Simulation summary

[r²SCAN+rVV10] AgK2As3Se6 in P21/c, #14: energy above hull = 0.0 meV/atom, cohesive energy = 3.07 eV/atom, density = 4.40 g/cm³